rev-vdW-DF2 gives Zn in place of one Si atom 5.1 Å below the Si-terminated C49-TiSi2(021) surface (axes a < c < b) (remark: this method missed its lab check on pure metals; the real surface would probably be partly covered by its own adatoms) an E_f(Zn_Si) with respect to solid Zn and Si of 0.53 eV.